{"formula": "monoclinic U2V2O11", "sg": "P21/c", "xc": "DFT-r2SCAN", "lattice thermal conductivity along a at 300 K by the Boltzmann equation in r2SCAN [W/(m K)]": 0.96, "lattice thermal conductivity along b at 300 K by the Boltzmann equation in r2SCAN [W/(m K)]": 1.56, "lattice thermal conductivity along c at 300 K by the Boltzmann equation in r2SCAN [W/(m K)]": 1.67, "free path beyond which half of the heat is carried at 300 K by the Boltzmann equation in r2SCAN [nm]": 7.2, "mean lattice thermal conductivity with one isotope of each element at 300 K by the Boltzmann equation in r2SCAN [W/(m K)]": 1.36, "share of the heat-carrying phonons' scattering that is by four-phonon collisions at 300 K by the Boltzmann equation in r2SCAN [%]": 35.7}
{"formula": "chalcopyrite MgGeP2", "xc": "r2SCAN+rVV10", "lattice thermal conductivity along a at 300 K by the Boltzmann equation in r2SCAN [W/(m K)]": 21.71, "lattice thermal conductivity along b at 300 K by the Boltzmann equation in r2SCAN [W/(m K)]": 21.71, "lattice thermal conductivity along c at 300 K by the Boltzmann equation in r2SCAN [W/(m K)]": 24.87, "free path beyond which half of the heat is carried at 300 K by the Boltzmann equation in r2SCAN [nm]": 187.7, "mean lattice thermal conductivity with one isotope of each element at 300 K by the Boltzmann equation in r2SCAN [W/(m K)]": 23.96, "share of the heat-carrying phonons' scattering that is by four-phonon collisions at 300 K by the Boltzmann equation in r2SCAN [%]": 6.7}
{"formula": "γ-Mg2GeO4", "xc": "DFT-r2SCAN", "lattice thermal conductivity along a at 300 K by the Boltzmann equation in r2SCAN [W/(m K)]": 34.30, "lattice thermal conductivity along b at 300 K by the Boltzmann equation in r2SCAN [W/(m K)]": 34.30, "lattice thermal conductivity along c at 300 K by the Boltzmann equation in r2SCAN [W/(m K)]": 34.30, "free path beyond which half of the heat is carried at 300 K by the Boltzmann equation in r2SCAN [nm]": 116.7, "mean lattice thermal conductivity with one isotope of each element at 300 K by the Boltzmann equation in r2SCAN [W/(m K)]": 35.82, "share of the heat-carrying phonons' scattering that is by four-phonon collisions at 300 K by the Boltzmann equation in r2SCAN [%]": 2.0}
{"formula": "tetragonal MgCdGe2P4", "sg": "I-4", "xc": "DFT-r2SCAN", "lattice thermal conductivity along a at 300 K by the Boltzmann equation in r2SCAN [W/(m K)]": 13.89, "lattice thermal conductivity along b at 300 K by the Boltzmann equation in r2SCAN [W/(m K)]": 13.89, "lattice thermal conductivity along c at 300 K by the Boltzmann equation in r2SCAN [W/(m K)]": 13.05, "free path beyond which half of the heat is carried at 300 K by the Boltzmann equation in r2SCAN [nm]": 300.9, "mean lattice thermal conductivity with one isotope of each element at 300 K by the Boltzmann equation in r2SCAN [W/(m K)]": 14.26, "share of the heat-carrying phonons' scattering that is by four-phonon collisions at 300 K by the Boltzmann equation in r2SCAN [%]": 8.5}